r2SCAN+rVV10 run on freestanding (011)-oriented HfO2 thin film 8 cation layers thick, cut from the ferroelectric orthorhombic Pca2_1 phase, polar direction c, 37 Å² surface cell with 2 H⁺ attached to the negative face and 2 OH⁻ to the positive face (remark: the same calculation in HSE06 missed its lab check; it may have no barrier to the lower form; sensitive to the arrangement of H; only metastable; the k-mesh can miss a band edge) finished: E_vac − E_VBM(bulk) at the positive polar surface = 6.14 eV, bulk-referenced IP on the negative side of the polarization = 5.43 eV